First-principles data

r2SCAN+rVV10 gives a surface Si atom (bonded to 3 N, and to N of the adsorbate; 0.3 Å below the adsorbate-free surface's top heavy atom; one of 2 alike) beside intact adsorbed SiMe2(NMe2)2 on β-Si3N4 (0001) surface without adsorbates (0.67 nm⁻² coverage) (remark: the surface is metastable, as it has a lower form; at best metastable, as a reacted form is lower) a minimum Si–N bond length of 1.63 angstrom, a largest bond length d(Si–N) of 1.81 angstrom and a substrate–adsorbate bond distance d(Si–N) of 1.92 angstrom.